Computed values

We ran DFT (PBEsol) on BeGePAs [I212121] and found that its m_h* (harmonic average over directions) is 0.215 mₑ, its G_VRH is 58.90 GPa, its modulus of elasticity (Hill average) is 142.7 GPa, its Poisson's ratio (Hill) is 0.211 and its isotropic aggregate V_P is 6.167 km s⁻¹. We ran vdW-DF-cx on Ti5MoCo4 [P4/mmm] (-0.75% biaxial strain in the (110) plane) and found that its near-Fermi-level density of states (DOS, window half-width ≈ 0.2 eV) is 1.015 states/eV per atom.